Calculated properties

transition-state theory on rev-vdW-DF2//r2SCAN+rVV10 predicts that the reaction O-[C3H9Si]* + ZnEt2 → O-ZnEt* + [C3H9Si]Et (ZnEt2 = diethylzinc) at a full inhibitor layer of (dimethylamino)trimethylsilane (bound by SiMe3(NMe2) + H* → SiC3H9* + C2H7N; 2.8 per nm²) on amorphous SiO2 with 4.1 OH per nm² (1.45 nm² cell, gas at 10 Pa) (remark: not checked against measurements; one patch of a glass that a learned potential made; the slab has a lower form; with estimated vibrations) has a log10 of the net turnover frequency in s⁻¹ at 150 °C, neglecting competing reactions of -22.1, a log10 of the net turnover frequency in s⁻¹ at 250 °C, neglecting competing reactions of -18.2 and a log10 of the net turnover frequency in s⁻¹ at 350 °C, neglecting competing reactions of -15.5.